Computed values

compound & space group & system & method & remark & theoretical lowest direct band-gap energy E$_{dir}$ [eV] \\
\hline
Zn$_2$MgSe$_3$ & P31m, No. 157 & - & MN12-SX & - & 2.657 \\
NaN$_3$ & C2/m, No. 12 & - & DD-PBE0 & - & 7.895 \\
ordered MgS$_{0.5}$Te$_{0.5}$ & I$\bar{4}$2d, No. 122 & at a pressure of 3 GPa & evGW0@r2SCAN & - & 4.202 \\
Ga$_3$B$_4$P$_7$ & I$\bar{4}$m2, No. 119 & at a pressure of 6 GPa & hybrid DFT (HSE06) & - & 0.990 \\
TlAuBa$_2$O$_4$ & P4/mmm, No. 123 & keeping the Ba$_2$AuInO$_4$ lattice & hybrid DFT (HSE06) & doubtful & 2.067 \\
SbI$_3$Br$_2$Cl$_6$ & P$\bar{1}$, No. 2 & at a pressure of 1.5 GPa & MS0 & - & 1.412 \\
Sn$_3$CdPb$_2$Se$_6$ & C2/m, No. 12 & - & r2SCAN0 & - & 1.507 \\
LaScNb2O8 & I-4 & - & MVS & - & 4.218 \\